Computed values

amorphous Si3N4 with 4.3×10¹⁴ cm⁻² NH2 and 4.3×10¹⁴ cm⁻² NH, reaction NH2* + ethanedithiol → C2H5S2* + NH3 (ethanedithiol = 1,2-ethanedithiol), surface cell area 1.16 nm² by rev-vdW-DF2//r²SCAN+rVV10 (remark: r2SCAN+rVV10 missed its lab check on barriers; a higher saddle may lie on the way; its edge-sharing tetrahedra may be unusually reactive; one patch of a glass that a learned potential made; the saddle covers only part of the step; the slab has a lower form) → energy barrier with respect to the adsorbed state 0.83 eV, ΔETS (vs. separated reactants) 0.09 eV
amorphous SiO2 with 4.1 OH per nm², etch step (*O)3SiF + HF(g) → (*O)2SiF2 + *OH (HF breaking the Si-O back bond, with a neighbouring group of the surface as the proton's relay), at a site where one Si atom starts bonded to F at 1.59, O at 1.60, O at 1.63, O at 1.63 Å, 1.45 nm² cell by HSE06-D3(BJ)//r²SCAN+rVV10 (remark: r2SCAN+rVV10 missed its lab check on barriers; one patch of a glass that a learned potential made; one site of one small amorphous model; the reference surface relaxed to a lower form; the surface is metastable, as it has a lower form) → reaction barrier with respect to the adsorbed reactant 1.76 eV, apparent activation barrier relative to the separated reactants 1.17 eV, activation energy of the reverse reaction 2.55 eV
clean silicon (001) surface with a 2×1 reconstruction, reaction Si3H8(g) → SiH(SiH3)2* + H* (dissociative adsorption; SiH(SiH3)2 goes to the Ge atom and H to the Si atom) at neighbouring atoms of two dimers in one row (bare Si and bare Ge), 2.36 nm² supercell by rev-vdW-DF2//r²SCAN+rVV10 (remark: r2SCAN+rVV10 missed its lab check on barriers; a state with two lone dangling bonds may have a lower, spin-polarized form) → activation energy with respect to the adsorbed reactant 0.49 eV, relative energy of the transition state (zero = separated reactants) -0.27 eV, activation energy of the reverse reaction 1.45 eV, maximum uphill energy along the reaction pathway, from any state to any later one 0.49 eV
H-terminated Si(110), reaction BCl3(g) + H* → BCl2* + HCl(g) (exchange with a surface group; the two bonds swap partners) at a surface Si atom, 1.25 nm² supercell by ωB97M-V//r²SCAN+rVV10 with a CCSD(T) cluster correction (remark: not checked against measurements) → activation energy with respect to the adsorbed reactant 2.21 eV, relative energy of the transition state (zero = separated reactants) 1.89 eV, ΔE‡_rev (adsorbed products) 1.30 eV, maximum uphill energy along the full pathway through desorption, from any state to any later one 2.21 eV
hydroxylated monoclinic HfO2(-111) with 2.3 terminal and 2.3 bridging OH/nm², reaction O-Hf(NEt2)3* + H2O → O-Hf(NEt2)2(OH)* + HNEt2 (co-reactant's ligand exchange; following O-H* + Hf(NEt2)4 → O-Hf(NEt2)3* + HNEt2; the grafted Hf is bonded to two O of the surface), 1.31 nm² supercell by RPBE//r²SCAN+rVV10 (remark: r2SCAN+rVV10 missed its lab check on barriers; a higher saddle may lie on the way; the barrier may be largely the molecule's release from another site) → activation energy with respect to the adsorbed reactant 1.52 eV, relative energy of the transition state (zero = separated reactants) 1.02 eV, ΔE‡_rev (adsorbed products) 1.10 eV